Calculated properties

compound & symmetry & method & calculated widest band gap in the vicinity of the Fermi level [eV] & calculated energy gap between occupied and unoccupied states [eV] \\
\hline
BaP$_{3}$Pt$_{2}$ & P2$_{1}$/c & HSE06 & 0.524 & 0.524 \\